First-principles data

Task: estimate the LDA result for Hg2BiBr [R3m].
Answer: enthalpy of formation -0.14 eV atom⁻¹